First-principles data

amorphous indium gallium zinc oxide with an atomic ratio of In:Ga:Zn = 2:3:1, O atom (bonded to 1 In and 2 Ga; 2.44 Å from the defect) at an O vacancy holding two H (charge 0; as two H on metals; the missing O was bonded to 1 In and 2 Ga; nearest metals In at 1.9 Å, Ga at 2.0 Å, Ga at 2.5 Å, Ga at 3.2 Å and Ga at 3.6 Å)
functional: LAK on r2SCAN geometries
remark: such values missed their lab check; a learned potential made the glass; includes a lasting rearrangement of the glass
oxygen-17 quadrupolar coupling C_Q: 4.70 MHz

adsorbate-free Mo(110), band of the rock of CH3 bonded to three Mo (mixed with the torsion of CH3 bonded to three Mo; the lower in wavenumber of 2 such; one mode per cell) at the reacting site after the step AlMe2(OiPr) → AlMe(OiPr)* + Me*, A_cell = 1.1 nm²
functional: rev-vdW-DF2
remark: such values missed their lab check in r2SCAN+rVV10; the product may have lower forms
ω_harm: 449 cm⁻¹

4H-CSi, Ru_i defect, net magnetization 0 μB (q = +2), 1 μB (q = +1)
functional: hybrid DFT (HSE06)
remark: the carrier changes its orbital on the way; from an extrapolated curve; such barriers missed their lab check, and real ones can be far lower
height of the crossing point above the initial-state minimum in the configuration coordinate diagram, electron capture at q = +2: 0.56 eV

alpha-Al2O3 (R-3c), (F_O–V_O) defect complex, spin-polarized, total moment 0 μB at charge state +1 and 1 μB at charge state 0, not the lowest-energy structure but a metastable one at charge state +1
functional: HISS
remark: this method missed its lab check
(+/0) level relative to the valence band maximum: 7.42 eV
(+/0) level's depth below the conduction band minimum: 2.02 eV

Si on C's site near the interface of nitrided SiO2 on the polar faces of 4H-SiC, 0.4 Å into the 4H-SiC from interface 2, the C face, (000-1), of 4H-SiC against nitrided SiO2, at a site bonded to 1 O + 3 Si
functional: DFT (r2SCAN)
remark: one site in one model; one charge is only metastable; a charge may be bound only by the small cell; the same calculation in HSE06 missed its lab check
0/-1 CTL referenced to the 4H-SiC VBM: 3.15 eV
-1/-2 CTL referenced to the 4H-SiC VBM: 3.48 eV

reaction CH4* → CH3* + H* on Ru/Si-terminated CsCl-type RuSi(110) precovered with 8.2 CH3 per nm², lateral cell area: 0.97 nm²
functional: harmonic transition-state theory on optB88-vdW//rev-vdW-DF2
remark: the same calculation in rev-vdW-DF2 missed its lab check on clean surfaces' barriers; the surface itself rearranges; the barrier may be too high, as the path starts above the reactants' lowest state; the layer rearranges into a higher form than its reference, and a lower one may exist
decadic logarithm of the forward rate coefficient in s⁻¹ at 200 °C: -10.8
decadic logarithm of the forward rate coefficient in s⁻¹ at 300 °C: -7.2
decadic logarithm of the forward rate coefficient in s⁻¹ at 400 °C: -4.7

monoclinic HfO2 (P2_1/c), (C_O–Ta_Hf) defect complex, S = 1/2 center of charge +2 and roughly C1 symmetry, on the O site coordinated by 3 Hf at 2.08 Å on average
functional: PBEsol on HSE06 geometries
summed spin population Σρ(C): 0.61 electrons
summed spin population Σρ(Hf): 0.05 electrons
summed spin population Σρ(O): 0.28 electrons
summed spin population Σρ(Ta): 0.06 electrons

decomposition of surface-bound RhCl(CO)2 to surface-bound Rh(CO)2 and Cl on Rh(211) with 3.7 coadsorbed Si atoms per nm², lateral cell area: 1.07 nm²
functional: optB88-vdW//rev-vdW-DF2
remark: the same calculation in rev-vdW-DF2 missed its lab check on clean surfaces' barriers; a bond is so stretched that an adsorbate may be little more than its pieces; a ligand is bound by another atom than usual; an adsorbed state may be short-lived; it may split as it lands; no saddle, as the path falls straight to the products
energy barrier of the proposed pathway from the adsorbed reactant: 0.01 eV